First-principles data

Compound; Space group; Case; Functional; Result
CaAs₂O₆; P3̄1m; -; r2SCAN+rVV10, averaged at 300 K; direction-averaged hole mass 5.65 mₑ
SiAs2Se4; R-3m; (0001) surface; r2SCAN+rVV10; ionization potential (IP) 4.90 eV